First-principles data

RPBE ΔSCF on r²SCAN+rVV10 geometries run on bare Ru(0001), surface Ru atom (bonded to 9 Ru, and to W of the adsorbate; 0.1 Å below the adsorbate-free surface's top heavy atom) beside intact adsorbed WF6, coverage 0.99 per nm² (remark: its lab check passed, but had no case like this) finished: Ru 3d5/2 BE (vs. E_F, one-point calibration to experiment) = 279.56 eV, Ru 3d5/2 core-level shift with respect to the substrate line = -0.43 eV